We ran GW (G0W0 from r2SCAN) on HfO8Zr3 (P1) and found that its calculated direct band gap is 6.11 eV, its Z_VBM is 0.77, its quasiparticle residue at the bottom of the conduction band is 0.81, its bandgap calculated with spin–orbit coupling (SOC) is 5.87 eV and its calculated SOC-corrected minimum direct gap is 6.11 eV.
When O8PtS2 (P21/c) is calculated with r2SCAN+rVV10 shifted to the HSE06 gap, the index of refraction at 589 nm along a principal axis tilted 16° from a is 1.23, the refractive index nb at 589 nm is 1.78 and the n(589 nm) at 13° from c is 2.21.